First-principles data

Formula; Space group; Case; Functional; Minimum Pt–Se interatomic distance in charge state -2 [Å]; Δr(Pt) from the lattice site, q = -2 [Å]; Minimum Pt–Se interatomic distance in charge state -3 [Å]; Δr(Pt) from the lattice site, q = -3 [Å]
monoclinic As2Se3; P21/c; Pt on As's site, on the 4e site with 3 Se neighbours at a mean 2.42 Å; HSE06; 2.39; 1.86; 2.39; 1.21